RPBE gives pseudomorphic silver on zirconium (0001) (remark: the same calculation in r2SCAN+rVV10 missed its lab check on wetting; the slab's magnetism may be an artefact) an energy per atom to add monolayer 1 from the unstrained bulk metal (negative if it wets) of -0.52 eV, an energy per atom to add monolayer 2 from the unstrained bulk metal of 0.11 eV, an energy per atom to add monolayer 3 from the unstrained bulk metal of 0.14 eV, a change in surface energy from the first monolayer, against the bulk metal of -0.91 J/m², a binding energy per atom of the first monolayer against free atoms (positive if bound) of 2.54 eV and an energy per atom to bury the first monolayer under the substrate's top layer of 0.86 eV.
rev-vdW-DF2 predicts that epitaxial Ru lattice-matched in-plane to TiN(111), with a full layer of O at the positions of the next N atoms (remark: the same calculation in r2SCAN+rVV10 missed its lab check on wetting; an idealized termination) has an energy per atom to add monolayer 1 from the unstrained bulk metal (negative if it wets) of 2.77 eV, an energy per atom to add monolayer 2 from the unstrained bulk metal of -0.22 eV, an energy per atom to add monolayer 3 from the unstrained bulk metal of 0.29 eV, a change in surface energy from the first monolayer, against the bulk metal of 5.74 J/m² and a binding energy per atom of the first monolayer against free atoms (positive if bound) of 4.39 eV.
RPBE predicts that pseudomorphic Fe/fcc-Co(111) (remark: the same calculation in r2SCAN+rVV10 missed its lab check on wetting) has an energy per atom to add monolayer 1 from the unstrained bulk metal (negative if it wets) of 0.19 eV, an energy per atom to add monolayer 2 from the unstrained bulk metal of 0.07 eV, an energy per atom to add monolayer 3 from the unstrained bulk metal of 0.12 eV, a change in surface energy from the first monolayer, against the bulk metal of 0.55 J/m², a binding energy per atom of the first monolayer against free atoms (positive if bound) of 4.08 eV and an energy per atom to bury the first monolayer under the substrate's top layer of -0.07 eV.
GGA-PBEsol predicts that pseudomorphic titanium on platinum (100) (remark: the same calculation in r2SCAN+rVV10 missed its lab check on wetting) has an energy per atom to add monolayer 1 from the unstrained bulk metal (negative if it wets) of -0.99 eV, an energy per atom to add monolayer 2 from the unstrained bulk metal of -0.26 eV, an energy per atom to add monolayer 3 from the unstrained bulk metal of 0.04 eV, a change in surface energy from the first monolayer, against the bulk metal of -2.06 J/m², a binding energy per atom of the first monolayer against free atoms (positive if bound) of 6.81 eV and an energy per atom to bury the first monolayer under the substrate's top layer of -1.79 eV.
GGA-PBEsol predicts that pseudomorphic silver on gold (110) (remark: the same calculation in r2SCAN+rVV10 missed its lab check on wetting) has an energy per atom to add monolayer 1 from the unstrained bulk metal (negative if it wets) of -0.13 eV, an energy per atom to add monolayer 2 from the unstrained bulk metal of 0.04 eV, an energy per atom to add monolayer 3 from the unstrained bulk metal of -0.03 eV, a change in surface energy from the first monolayer, against the bulk metal of -0.18 J/m², a binding energy per atom of the first monolayer against free atoms (positive if bound) of 3.22 eV and an energy per atom to bury the first monolayer under the substrate's top layer of 0.02 eV.
GGA-PBEsol predicts that pseudomorphic osmium on copper (111) (remark: the same calculation in r2SCAN+rVV10 missed its lab check on wetting) has an energy per atom to add monolayer 1 from the unstrained bulk metal (negative if it wets) of 1.13 eV, an energy per atom to add monolayer 2 from the unstrained bulk metal of 0.63 eV, an energy per atom to add monolayer 3 from the unstrained bulk metal of 0.72 eV, a change in surface energy from the first monolayer, against the bulk metal of 3.28 J/m², a binding energy per atom of the first monolayer against free atoms (positive if bound) of 8.33 eV and an energy per atom to bury the first monolayer under the substrate's top layer of 0.02 eV.
rev-vdW-DF2 gives a coherent epitaxial Zr layer on clean c-TaN(100) (remark: the same calculation in r2SCAN+rVV10 missed its lab check on wetting; depends on the slab's thickness, as the crystal is unstable; a soft, vacancy-free slab, unlike the real crystal; the slab's layers can slide, which moves energies by 0.2 eV) an energy per atom to add monolayer 1 from the unstrained bulk metal (negative if it wets) of -0.55 eV, an energy per atom to add monolayer 2 from the unstrained bulk metal of 0.21 eV, a change in surface energy from the first monolayer, against the bulk metal of -0.92 J/m² and a binding energy per atom of the first monolayer against free atoms (positive if bound) of 6.90 eV.
rev-vdW-DF2 gives pseudomorphic Ru on Cu(100) (remark: the same calculation in r2SCAN+rVV10 missed its lab check on wetting) an energy per atom to add monolayer 1 from the unstrained bulk metal (negative if it wets) of 1.03 eV, an energy per atom to add monolayer 2 from the unstrained bulk metal of 0.36 eV, an energy per atom to add monolayer 3 from the unstrained bulk metal of 0.29 eV, a change in surface energy from the first monolayer, against the bulk metal of 2.54 J/m², a binding energy per atom of the first monolayer against free atoms (positive if bound) of 6.13 eV and an energy per atom to bury the first monolayer under the substrate's top layer of -0.26 eV.
rev-vdW-DF2 predicts that pseudomorphic nickel on silver (111) (remark: the same calculation in r2SCAN+rVV10 missed its lab check on wetting) has an energy per atom to add monolayer 1 from the unstrained bulk metal (negative if it wets) of 1.11 eV, an energy per atom to add monolayer 2 from the unstrained bulk metal of 0.31 eV, an energy per atom to add monolayer 3 from the unstrained bulk metal of 0.45 eV, a change in surface energy from the first monolayer, against the bulk metal of 2.43 J/m² and an energy per atom to bury the first monolayer under the substrate's top layer of -0.44 eV.
RPBE predicts that pseudomorphic Ir on Ag(100) (remark: the same calculation in r2SCAN+rVV10 missed its lab check on wetting) has an energy per atom to add monolayer 1 from the unstrained bulk metal (negative if it wets) of 2.08 eV, an energy per atom to add monolayer 2 from the unstrained bulk metal of -0.31 eV, an energy per atom to add monolayer 3 from the unstrained bulk metal of 0.34 eV, a change in surface energy from the first monolayer, against the bulk metal of 3.76 J/m², a binding energy per atom of the first monolayer against free atoms (positive if bound) of 4.45 eV and an energy per atom to bury the first monolayer under the substrate's top layer of -0.72 eV.
RPBE predicts that pseudomorphic cobalt on copper (110) (remark: the same calculation in r2SCAN+rVV10 missed its lab check on wetting) has an energy per atom to add monolayer 1 from the unstrained bulk metal (negative if it wets) of 0.91 eV, an energy per atom to add monolayer 2 from the unstrained bulk metal of -0.11 eV, an energy per atom to add monolayer 3 from the unstrained bulk metal of 0.01 eV, a change in surface energy from the first monolayer, against the bulk metal of 1.53 J/m², a binding energy per atom of the first monolayer against free atoms (positive if bound) of 3.44 eV and an energy per atom to bury the first monolayer under the substrate's top layer of -0.33 eV.
r2SCAN+rVV10 predicts that pseudomorphic Au on bare TiC(100) (remark: this method missed its lab check on wetting) has an energy per atom to add monolayer 1 from the unstrained bulk metal (negative if it wets) of 0.58 eV, an energy per atom to add monolayer 2 from the unstrained bulk metal of -0.49 eV, an energy per atom to add monolayer 3 from the unstrained bulk metal of 0.11 eV, a change in surface energy from the first monolayer, against the bulk metal of 0.99 J/m² and a binding energy per atom of the first monolayer against free atoms (positive if bound) of 3.24 eV.